Calculated properties

Compound & System & Method & Remark & Isotropic ²⁷Al hyperfine coupling a [MHz] & Axial ²⁷Al hyperfine coupling b (A∥ = a + 2b) [MHz] \\
\hline
AlN & (Y$_\text{Al}$–H$_\text{i}$) defect complex, charge 0, spin 1/2, about Cs symmetry, nucleus: Al with 4 N at 1.88 to 1.89 Å, 3.9 Å from the atom with the most spin, mean of 2 alike & DD-PBE0 on HSE06 geometries & this charge is never the stable one; the isotropic part lacks core polarization & 29.7 & 3.39 \\
corundum (Al$_{2}$O$_{3}$) & Ni$_\text{i}$ defect, charge +2, spin 1, about S6 symmetry, nucleus: Al with 6 O at 1.83 to 2.03 Å, 3.69 Å from the atom with the most spin, mean of 6 alike & DD-PBE0 on HSE06 geometries & the isotropic part lacks core polarization & 1.51 & 0.53 \\